orthorhombic Cs2LiTaS4 (space group Fddd) by DD-r2SCANH with spin-orbit coupling => calculated band-gap energy 5.0 eV
triclinic AlNb2O2(PO4)3 (space group P1) by r2SCAN => calculated band-gap energy 4.2 eV
monoclinic SiAsBr (space group P2_1/m) by HSE06 => calculated band-gap energy 1.4 eV
orthorhombic Na2SrHgSb2 (space group Pmc2_1) by HSE06 => calculated band-gap energy 0.3 eV
cubic lead(II) iodide (PbI2) (space group Fd-3m) by DD-r2SCANH with spin-orbit coupling => calculated band-gap energy 3.0 eV [expt.: PbI2 (hexagonal, P-3m1): band gap = 2.57 eV]
orthorhombic CaSn2O5 (space group Cmcm) by HSE06 => calculated band-gap energy 3.2 eV
rhombohedral AsTeI (space group R3m) by HSE06 => calculated band-gap energy 1.4 eV
monoclinic RbAg3Nb4O12 (space group Pm) by HSE06 => calculated band-gap energy 3.2 eV
orthorhombic Ca3C3Cl2 (space group Cmcm) by GW (G0W0 from r2SCAN) => calculated band-gap energy 2.8 eV
tetragonal copper iron selenide (CuFeSe2) (space group I-42d) by HSE06 => calculated band-gap energy 1.4 eV
tetragonal ordered K0.5Na0.5B5C (space group I4mm) by GW (G0W0 from r2SCAN) => calculated band-gap energy 2.2 eV
pyrochlore Pr2Hf2O7 by r2SCAN (remark: 4f levels left out) => calculated band-gap energy 4.7 eV
monoclinic zirconium tetrabromide (ZrBr4) (space group P2/c) by DD-r2SCANH with spin-orbit coupling => calculated band-gap energy 4.8 eV
tetragonal Pt3Si (space group I4/mcm) by r2SCAN => calculated band-gap energy 0.0 eV
monoclinic Tm2Cd5Zn2 (space group C2/m) by r2SCAN (remark: 4f levels left out) => calculated band-gap energy 0.0 eV
rhombohedral ordered Mg0.5Cd0.5SnO3 (space group R3) by HSE06 => calculated band-gap energy 3.5 eV